Simulation summary

We ran DFT-r2SCAN on the (101) Sn2MoO6 surface (space group No. 136) and found that its specific surface energy is 0.5 J m-2. When the (11-1) Ni2Co3O8 surface (space group No. 12) is calculated with DFT-r2SCAN, the specific surface energy is 1.2 J m-2. When the (041) V5C2 surface (space group No. 12) is calculated with DFT-r2SCAN, the specific surface energy is 2.9 J m-2. We ran r²SCAN+rVV10 on the (21-31) Y2Ni12As7 surface (space group No. 174) (nonmagnetic calculation) and found that its specific surface energy is 1.5 J m-2.